First-principles data

We ran HSE12 on tetragonal TiAgAl2 (100) in I-4m2, no. 119 (film 9.7 angstroms in thickness) and found that its E_vac − EF is 4.18 eV.
We ran hybrid DFT (HSE06) on monoclinic Ba2Al (010) in C2/m, no. 12 (film 9.1 angstroms in thickness) (remark: doubtful: a label or description may not fit the structure that was computed) and found that its E_vac − EF is 2.29 eV.